According to PBEsol ΔSCF on r2SCAN+rVV10 geometries, a surface Hf atom (bonded to 6 O, and to O of the adsorbate; 1.4 Å below the adsorbate-free surface's top heavy atom; one of 2 alike) beside reacted EtCOOH (split into C3H5O2 (on Hf) and H (on O)) on clean monoclinic HfO₂(-111) surface (at a coverage of 0.76/nm²) (remark: its lab check passed, but had no case like this; other products may be lower; less sure for a transition metal in a compound) has a hafnium 4f7/2 core-electron binding energy shift (ΔCEBE) from the same level in the substrate of -0.02 eV.